Calculated properties

formula & space group & method & result \\
\hline
MgGaAlSe4 & I-4, #82 & r²SCAN+rVV10 & electron eff. mass (ab plane) 0.22 m₀; electron m* (∥ c) 0.36 m₀ \\
PbZrO3 & R-3c & r²SCAN & electron eff. mass (ab plane) 0.46 m₀; electron m* (∥ c) 0.41 m₀ \\
Cs4B9S9 & P-1, #2 & r²SCAN & electron effective mass at 7° from the normal to the ac plane 1.1 m₀; effective electron mass at 9° to the [101] direction 2.1 m₀; effective electron mass at 11° to the [10−1] direction 6.2 m₀ \\
CsScNpSe5 & Cmcm, #63 & r²SCAN+rVV10 & electron effective mass along [100] 4.1 m₀; electron m* (∥ c) 27 m₀ \\
C10H4Cl2N2S & P-1, #2 & r²SCAN+rVV10 & electron effective mass at 21° from the normal to the ac plane 1.2 m₀; electron effective mass along [100] 7.7 m₀ \\
α-FeSO4 & Cmcm, #63 & r²SCAN+U & electron m* (∥ c) 6.8 m₀; electron effective mass along [100] 14 m₀ \\
SrMg14VO16 & Pmmm, #47 & r²SCAN+U & electron effective mass along [100] 0.36 m₀; m_e* along b 0.36 m₀; electron m* (∥ c) 0.37 m₀ \\
MnIn2Br6Cl2 & C2/m, #12 & r²SCAN+U+rVV10 & electron effective mass along [100] 0.35 m₀; m_e* along b 0.45 m₀; conduction-band effective mass normal to the (001) plane 0.63 m₀ \\